First-principles data

We ran r2SCAN ΔSCF on r2SCAN+rVV10 geometries on a surface Ru atom (bonded to O and 9 Ru, and to 2 C and Co of the adsorbate; 1.0 Å below the adsorbate-free surface's top heavy atom) beside reacted dicobalt hexacarbonyl tert-butylacetylene (split into C12H9Co2O6 (on O and Ru) and H (on Ru)) on Ru(0001), with a quarter layer of O in hcp hollows (2×2) (coverage 0.57 per nm²) (remark: its lab check passed, but had no case like this; other products may be lower) and found that its Ru 3d5/2 BE (vs. EF, one-point calibration to experiment) is 280.13 eV, its ΔEB(Ru 3d5/2) relative to the substrate line is 0.13 eV, its Ru 3d5/2 BE shift from the substrate line (initial-state part only) is 0.16 eV and its final-state (screening) contribution to the Ru 3d5/2 binding energy shift from the substrate line is -0.03 eV.